Computed values

HSE06 on r2SCAN geometries gives an In atom (bonded to 5 O at 2.06 to 2.34 Å) in amorphous InGaZnO4 (defect-free, quenched sample 1) (remark: such values missed their lab check, which had only other elements; a learned potential made the glass) a quadrupole coupling constant C_Q of ¹¹⁵In of 260 MHz.